Calculated properties

- anatase TiO<sub>2</sub> co-doped with 1 In on Ti and 1 F on O sites per 16 formula units, lowest arrangement found, stress-free, space group Pmm2: r2SCAN+rVV10 (remark: not checked against measurements) average bond length at the Ti sites 1.942 Å, effective coordination number of Ti 5.9, average bond length at the In sites 2.121 Å, effective coordination number of In 5.8
- monoclinic (P21/c) ZrO2 with Si on 6.25% of the cation sites and Ti on 6.25% of the cation sites, stress-free, one quasi-random Zr28Si2Ti2O64 cell: r2SCAN+rVV10 (remark: the monoclinic phase is strongly distorted) d<sub>mean</sub>(Ti), bond length 1.949 Å